Calculated properties

- cubic BN (F-43m) with Ge on 1.56% of the N sites (1.3×10²¹ cm⁻³), periodic array of neutral dopants, at the undoped r2SCAN lattice, site symmetry 3m, no spin-orbit coupling: HSE06 on r2SCAN geometries (remark: not checked against measurements; another form is close in energy, and other methods may prefer it) computed mean energy of the lowest minority-spin Ge p level in the gap (above the valence band edge) 1.90 eV, computed bottom of the lowest minority-spin Ge p level in the gap (above the valence band edge) 1.67 eV, computed top of the lowest minority-spin Ge p level in the gap (above the valence band edge) 2.15 eV, filling of the lowest minority-spin Ge p level in the gap 100 %, share on Ge of the lowest minority-spin Ge p level in the gap 35 %